formula	system	theory	remark	result
pristine AlN(10-10)	ordered monolayer of the thiol C11H22S (R-SH → RS* + H*, R = undec-10-enyl, H* on a surface anion), 3.24 molecules per square nanometre, with 1 in the computational cell	r2SCAN+rVV10 on rev-vdW-DF2 geometries	this kind of calculation missed its lab check; such changes were mostly too negative	work function shift ΔΦ on coating (vacuum-level step, excluding band bending) -0.60 eV
pristine (111) facet of Al	ordered monolayer of the phosphonic acid C8H19O3P (R-PO(OH)2 → RPO3* + H2, R = octyl), 4.15 molecules per square nanometre, with 2 in the computational cell	optB88-vdW on rev-vdW-DF2 geometries	this kind of calculation missed its lab check; such changes were mostly too negative; noisy by about 0.05 eV; a thicker slab binds a little more weakly	work function change upon coating -1.05 eV